Computed values

orthorhombic Co4NiIr5 [Amm2, no. 38] was studied in r2SCAN meta-GGA, where its formation enthalpy equals 0.01 eV/atom. Within r2SCAN+rVV10, tetragonal BiTa2S7 [I4/mcm, no. 140] is found to have a formation enthalpy of -0.52 eV/atom. Within r2SCAN+U, Ba2NiPdO5 [C2/m] is found to have a formation enthalpy of -1.85 eV/atom. monoclinic CuHfF2 [P2/c, no. 13] (non-spin-polarized) was studied in r2SCAN meta-GGA, where its formation enthalpy equals -2.54 eV/atom. cubic GdBi3O6 [Ia-3, no. 206] was studied in r2SCAN+rVV10, where its formation enthalpy equals -1.87 eV/atom. NiTh5N4 [Cmcm] was studied in r2SCAN meta-GGA, where its formation enthalpy equals -1.44 eV/atom. monoclinic ScBi3As4 [Pm, no. 6] was studied in r2SCAN+rVV10, where its formation enthalpy equals -0.32 eV/atom. V3AlBi [Pm] was studied in r2SCAN+rVV10, where its formation enthalpy equals -0.14 eV/atom.